Relaxed structures from a DFT study of these cases:
- a (111) superlattice of perovskite BaTiO3 and BaSnO3; 1 and 1 cation planes in turn, stress-free
- perovskite BaSnO3; stress-free

They can include metastable forms, forms that only their symmetry keeps from distorting, and reference structures, such as a clean host or a free molecule. Many lattices were held, and may come from another functional. Learned potentials proposed many of the starting structures, and made any amorphous part.

A crystal, started in the perovskite structure (Ba2SnTiO6), relaxed in PBEsol with the lattice free:
{"group": "Fm-3m", "cell": {"a": 8.09}, "sites": [["Ba", "8c", 0.25, 0.25, 0.25], ["O", "24e", 0, 0, 0.2565], ["Sn", "4a", 0, 0, 0], ["Ti", "4b", 0, 0, 0.5]]}

A crystal, started in the perovskite structure (Ba2SnTiO6), relaxed in r2SCAN+rVV10 with the lattice free:
{"group": "Fm-3m", "cell": {"a": 8.102}, "sites": [["Ba", "8c", 0.25, 0.25, 0.25], ["O", "24e", 0, 0, 0.2559], ["Sn", "4a", 0, 0, 0], ["Ti", "4b", 0, 0, 0.5]]}

A crystal, started in the perovskite structure (Ba2SnTiO6), relaxed in LDA with the lattice free:
{"group": "Fm-3m", "cell": {"a": 8.02}, "sites": [["Ba", "8c", 0.25, 0.25, 0.25], ["O", "24e", 0, 0, 0.2565], ["Sn", "4a", 0, 0, 0], ["Ti", "4b", 0, 0, 0.5]]}
